Calculated properties

| compound | symmetry | case | method | remark | thermopower at 600 K for a doping level of 1e+18 cm⁻³ [μV K⁻¹] | thermopower at 600 K for a doping level of 1e+19 cm⁻³ [μV K⁻¹] | thermopower at 600 K for a doping level of 1e+20 cm⁻³ [μV K⁻¹] | thermopower at 600 K for a doping level of 1e+21 cm⁻³ [μV K⁻¹] |
|---|---|---|---|---|---|---|---|---|
| Mo$_3$Ag$_2$Te$_3$O$_{16}$ | C2 | p-type conduction | r2SCAN with spin–orbit coupling | The holes are so heavy that they may hop rather than move in bands, which the calculation assumes | 750 | 552 | 354 | 156 |
| Sr2SnTe3 | Immm | holes | HSE06 with spin–orbit coupling | - | 679 | 481 | 282 | 74 |